DFT results

methylated amorphous SiO2 (a model of SiOCH), with 2.8 Si-CH3 and 1.4 OH per nm², reaction O-[C3H9Si]* + CoCp2 → O-Co(C5H5)* + [C3H9Si]C5H5 (CoCp2 = bis(cyclopentadienyl)cobalt) at a full inhibitor layer of (dimethylamino)trimethylsilane (bound by SiMe3(NMe2) + H* → SiC3H9* + C2H7N; 0.7 per nm²), 1.45 nm² cell by HSE06-D3(BJ)//r2SCAN+rVV10 (remark: not checked against measurements; its electronic state is in doubt; one patch of a glass that a learned potential made; the slab may have a lower form) → reaction energy from the separated reactants to the separated products 1.42 eV
clean Ru(0001), reaction [C4H7O]* + Hf(MeCp)2Me(OMe) → Me* + [C4H7O]Hf(MeCp)2(OMe)* (Hf(MeCp)2Me(OMe) = methoxo(methyl)bis(methylcyclopentadienyl)hafnium) at a full inhibitor layer of butanal (bound by butanal → C4H7O* + ½ H2; 3.8 per nm²), in-plane cell area 1.57 nm² by r2SCAN+rVV10 (remark: not checked against measurements; a product has no bond to the surface, and might desorb) → adsorbed-product state energy with respect to the isolated reactants -0.81 eV
bond scission of adsorbed CH2CO that gives CH2C* and O* on molybdenum (111) by RPBE//rev-vdW-DF2 (remark: not checked against measurements) → reaction energy relative to isolated adsorbed species, without coadsorbate interactions -0.78 eV
loss of one Br atom from adsorbed AlH(CH3)2Br to the surface, forming AlH(CH3)2* and Br*, on Al-terminated Al3Ta(110) by r2SCAN+rVV10//rev-vdW-DF2 (remark: this method puts whole depositions too far uphill) → reaction energy relative to isolated adsorbed species, without coadsorbate interactions -0.40 eV
*HCOOH + *F → *HCOO + *HF on W(110) by rev-vdW-DF2 (remark: not checked against measurements) → reaction energy relative to isolated adsorbed species, without coadsorbate interactions 0.52 eV
scission of surface-bound Si2 to 2 surface-bound Si atoms on the Al/Co termination of CoAl(110) by optB88-vdW//rev-vdW-DF2 (remark: not checked against measurements) → reaction energy relative to isolated adsorbed species, without coadsorbate interactions -0.18 eV
organosilicate glass (SiCOH) with 25% of the bridging O atoms replaced by CH2 (Si32C16O48H32 supercell), reaction Si-C + H2 → Si-H + H-C of one molecule with one Si-C bond, lowest among the bonds of this kind examined by r2SCAN+rVV10 (remark: this method missed its lab check on reaction energies; the glass is a bond-switching model) → reaction energy relative to the gas-phase molecule and the pristine glass (negative = exothermic) -0.14 eV
H-covered AlN(000-1) surface, reaction H* + H* → H2(g) (recombinative desorption) at two neighbouring top atoms (N-H and N-H), 3/4 ML H, 1.00 nm² supercell by HSE06-D3(BJ)//r2SCAN+rVV10 (remark: not checked against measurements; the path was followed in a higher electronic state) → ΔE_rxn (adsorbed products, before desorption) 5.10 eV, product desorption energy 0.08 eV